| Crystal | Symmetry | Theory | Calculated density [g/cm^3] | E$_{hull}$ (compound itself excluded from the hull) [meV/atom] | Cohesive energy E$_{c}$ [eV atom⁻¹] | measured |
|---|---|---|---|---|---|---|
| hexagonal ZnCaOS | No. 186 | r2SCAN | 3.70 | 8 | 4.42 | density = 3.66 g/cm³ (hexagonal, calculated from lattice parameters) |